{"compound": "ZnSnO3", "system": "(001) surface slab, about 12 Å thick, with Se for the outermost O", "method": "PBEsol", "nearest-neighbor distance averaged over all atoms [Å]": 2.029, "vertical height h between the lowest and highest atoms [Å]": 11.73, "substituent–host NN distance in the slab [Å]": 2.582}
{"compound": "monoclinic CaV2O6(010)", "space_group": "C2/m, no. 12", "system": "5.5 Å film", "method": "PBE", "nearest-neighbor distance averaged over all atoms [Å]": 1.764, "film thickness (nucleus to nucleus) [Å]": 5.326, "minimum atomic pair distance r_min [Å]": 1.645}
{"compound": "monoclinic NbW2Mo3(100)", "space_group": "C2/m, no. 12", "system": "4.7 Å film", "method": "r2SCAN", "nearest-neighbor distance averaged over all atoms [Å]": 2.602, "film thickness (nucleus to nucleus) [Å]": 2.949, "minimum atomic pair distance r_min [Å]": 2.556}
{"compound": "monoclinic CoNiGeSi(100)", "space_group": "P21, no. 4", "system": "13.7 Å film", "method": "PBE", "nearest-neighbor distance averaged over all atoms [Å]": 2.338, "film thickness (nucleus to nucleus) [Å]": 12.52, "minimum atomic pair distance r_min [Å]": 2.285}
{"compound": "pyrite-type PdSe2(001)", "system": "6.2 Å film", "method": "r2SCAN", "nearest-neighbor distance averaged over all atoms [Å]": 2.468, "film thickness (nucleus to nucleus) [Å]": 4.791, "minimum atomic pair distance r_min [Å]": 2.435}
{"compound": "trigonal PdPtSbSn(11-20)", "space_group": "P3m1, no. 156", "system": "4.1 Å film", "method": "PBEsol", "nearest-neighbor distance averaged over all atoms [Å]": 2.624, "film thickness (nucleus to nucleus) [Å]": 2.957, "minimum atomic pair distance r_min [Å]": 2.595}
{"compound": "orthorhombic GeSi4C(010)", "space_group": "Imm2, no. 44", "system": "7.3 Å film", "method": "LDA", "nearest-neighbor distance averaged over all atoms [Å]": 2.126, "film thickness (nucleus to nucleus) [Å]": 6.230, "minimum atomic pair distance r_min [Å]": 1.902}
{"compound": "rhombohedral FePdSi4(11-20)", "space_group": "R-3m, no. 166", "system": "5.6 Å film", "method": "PBEsol", "nearest-neighbor distance averaged over all atoms [Å]": 2.298, "film thickness (nucleus to nucleus) [Å]": 3.896, "minimum atomic pair distance r_min [Å]": 2.261}
{"compound": "alpha-quartz GeO2", "space_group": "P3221", "system": "(0001) surface, 5.7 Å film", "method": "PBEsol", "nearest-neighbor distance averaged over all atoms [Å]": 1.721, "film thickness (nucleus to nucleus) [Å]": 4.816, "minimum atomic pair distance r_min [Å]": 1.656}
{"compound": "1T-PtSe2", "space_group": "P-3m1", "system": "sheet, 1 layer", "method": "PBE+D3(BJ)", "nearest-neighbor distance averaged over all atoms [Å]": 2.517, "vertical height h between the lowest and highest atoms [Å]": 2.657, "a [Å]": 3.703}
{"compound": "YN", "system": "(001) surface slab, about 7 Å thick, with In for the outermost Y", "method": "PBEsol", "nearest-neighbor distance averaged over all atoms [Å]": 2.364, "vertical height h between the lowest and highest atoms [Å]": 4.752, "substituent–host NN distance in the slab [Å]": 2.352}
{"compound": "RhSi", "system": "(010) surface slab, about 9 Å thick, with Ni for the outermost Rh", "method": "PBE", "nearest-neighbor distance averaged over all atoms [Å]": 2.349, "vertical height h between the lowest and highest atoms [Å]": 7.457, "substituent–host NN distance in the slab [Å]": 2.235}
{"compound": "rhombohedral ordered Cd0.4Zn0.6Se0.4Te0.6(11-20)", "space_group": "R3m, no. 160", "system": "6.6 Å film", "method": "PBE", "nearest-neighbor distance averaged over all atoms [Å]": 2.577, "film thickness (nucleus to nucleus) [Å]": 5.191, "minimum atomic pair distance r_min [Å]": 2.410}
{"compound": "ZrTiO4", "space_group": "P21", "system": "(001) surface, 10.3 Å film", "method": "PBE", "nearest-neighbor distance averaged over all atoms [Å]": 1.973, "film thickness (nucleus to nucleus) [Å]": 9.431, "minimum atomic pair distance r_min [Å]": 1.861}
{"compound": "orthorhombic PtNiSi2(100)", "space_group": "Pmn21, no. 31", "system": "3.5 Å film", "method": "PBEsol", "nearest-neighbor distance averaged over all atoms [Å]": 2.241, "film thickness (nucleus to nucleus) [Å]": 1.804, "minimum atomic pair distance r_min [Å]": 2.197}
{"compound": "Fe", "space_group": "Fm-3m", "system": "(001) surface, 8.5 Å film", "method": "PBEsol", "remark": "doubtful", "nearest-neighbor distance averaged over all atoms [Å]": 2.355, "film thickness (nucleus to nucleus) [Å]": 6.671, "minimum atomic pair distance r_min [Å]": 2.342}
{"compound": "ordered PbSnSe0.5S2.5", "system": "ultrathin sheet", "method": "rev-vdW-DF2", "nearest-neighbor distance averaged over all atoms [Å]": 2.656, "vertical height h between the lowest and highest atoms [Å]": 7.349, "a [Å]": 3.827, "b-axis lattice constant [Å]": 6.619, "average distance from Se to its 3 nearest neighbors [Å]": 2.757, "average distance from S to its 3 nearest neighbors [Å]": 2.650}
{"compound": "TaWMo2", "space_group": "Fm-3m", "system": "(110) surface, 9.0 Å film", "method": "PBEsol", "nearest-neighbor distance averaged over all atoms [Å]": 2.667, "film thickness (nucleus to nucleus) [Å]": 6.655, "minimum atomic pair distance r_min [Å]": 2.627}
{"compound": "ScAlN2", "space_group": "P4/mmm", "system": "(110) surface, 12.9 Å film", "method": "PBEsol", "nearest-neighbor distance averaged over all atoms [Å]": 2.085, "film thickness (nucleus to nucleus) [Å]": 10.83, "minimum atomic pair distance r_min [Å]": 1.975}
{"compound": "rhombohedral CdSnS3", "space_group": "R3m, no. 160", "system": "ultrathin sheet, 2 layers", "method": "PBE+D3(BJ)", "nearest-neighbor distance averaged over all atoms [Å]": 2.566, "vertical height h between the lowest and highest atoms [Å]": 14.72, "average layer spacing d_avg [Å]": 8.548}
{"compound": "NiAs-type CrTe", "space_group": "P63/mmc", "system": "(11-20) surface, 8.1 Å film", "method": "PBEsol", "nearest-neighbor distance averaged over all atoms [Å]": 2.714, "film thickness (nucleus to nucleus) [Å]": 6.413, "minimum atomic pair distance r_min [Å]": 2.691}
{"compound": "monoclinic Cd2HgCl6", "space_group": "C2/m, no. 12", "system": "ultrathin sheet, 2 layers", "method": "PBE+D3(BJ)", "nearest-neighbor distance averaged over all atoms [Å]": 2.662, "vertical height h between the lowest and highest atoms [Å]": 8.848, "average layer spacing d_avg [Å]": 5.896}
{"compound": "orthorhombic ZnSiN2(100)", "system": "5.2 Å film", "method": "r2SCAN", "nearest-neighbor distance averaged over all atoms [Å]": 1.714, "film thickness (nucleus to nucleus) [Å]": 3.648, "minimum atomic pair distance r_min [Å]": 1.645}
{"compound": "L11 NiCu(11-20)", "space_group": "R-3m, no. 166", "system": "7.4 Å film", "method": "PBEsol", "nearest-neighbor distance averaged over all atoms [Å]": 2.395, "film thickness (nucleus to nucleus) [Å]": 6.138, "minimum atomic pair distance r_min [Å]": 2.337}
{"compound": "PdTe2", "system": "(10-10) surface slab, about 11 Å thick, with S for the outermost Te", "method": "PBE", "nearest-neighbor distance averaged over all atoms [Å]": 2.561, "vertical height h between the lowest and highest atoms [Å]": 8.432, "substituent–host NN distance in the slab [Å]": 2.485}
{"compound": "cubic Ta2MoCo(110)", "space_group": "Fm-3m, no. 225", "system": "6.6 Å film", "method": "PBEsol", "nearest-neighbor distance averaged over all atoms [Å]": 2.622, "film thickness (nucleus to nucleus) [Å]": 4.347, "minimum atomic pair distance r_min [Å]": 2.558}
{"compound": "rhombohedral ordered GaP0.2As0.4Sb0.4(11-20)", "space_group": "R3m, no. 160", "system": "8.2 Å film", "method": "r2SCAN", "nearest-neighbor distance averaged over all atoms [Å]": 2.468, "film thickness (nucleus to nucleus) [Å]": 7.284, "minimum atomic pair distance r_min [Å]": 2.317}
{"compound": "monoclinic WCrSi4(110)", "space_group": "C2/m, no. 12", "system": "11.6 Å film", "method": "PBEsol", "remark": "doubtful", "nearest-neighbor distance averaged over all atoms [Å]": 2.470, "film thickness (nucleus to nucleus) [Å]": 10.49, "minimum atomic pair distance r_min [Å]": 2.426}
{"compound": "trigonal CdZn2Te3(11-20)", "space_group": "P3m1, no. 156", "system": "6.7 Å film", "method": "PBE", "nearest-neighbor distance averaged over all atoms [Å]": 2.666, "film thickness (nucleus to nucleus) [Å]": 5.108, "minimum atomic pair distance r_min [Å]": 2.615}
{"compound": "cubic Ca2Si(111)", "space_group": "Fm-3m, no. 225", "system": "12.4 Å film", "method": "r2SCAN", "nearest-neighbor distance averaged over all atoms [Å]": 3.096, "film thickness (nucleus to nucleus) [Å]": 10.29, "minimum atomic pair distance r_min [Å]": 3.087}
{"compound": "Janus SnSSe", "space_group": "P3m1", "system": "sheet, 1 layer", "method": "r2SCAN+D3(BJ)", "nearest-neighbor distance averaged over all atoms [Å]": 2.627, "vertical height h between the lowest and highest atoms [Å]": 3.042, "a [Å]": 3.739}
{"compound": "Zn2SSe", "space_group": "P63mc", "system": "(10-10) surface, 10.1 Å film", "method": "PBEsol", "nearest-neighbor distance averaged over all atoms [Å]": 2.299, "film thickness (nucleus to nucleus) [Å]": 9.664, "minimum atomic pair distance r_min [Å]": 2.240}